Simulation summary

[r²SCAN on r²SCAN+rVV10 geometries] β-Si₃N₄(0001) surface with 6.0 NH₂ and 6.0 NH groups per nm², N atom (in Cl3H5HfN3Ti; bonded to 2 H, Ti and Hf) of the adsorbed product of the step Hf-N-H* + TiCl4 → Hf-N-TiCl3* + HCl (earlier: HfCl4 binds at N-H and loses Cl as HCl, then NH3 replaces the grafted group's Cl with NH2, releasing HCl (three times)), coverage 0.67 per nm² (remark: the product may have lower forms): ground-state Bader charge of N = -1.38 e, QTAIM charge of N in the presence of the core hole, including the hole's charge = -1.32 e, number of electrons gained by the adsorbate on core-hole formation from Bader analysis, which overestimates the charge transfer = 0.18